Computed values

At the EAM (force field) level, Al2CoTi (R-3m) (remark: doubtful: the cell is unstable against strain in DFT) shows a bulk modulus B_0 of 85 GPa.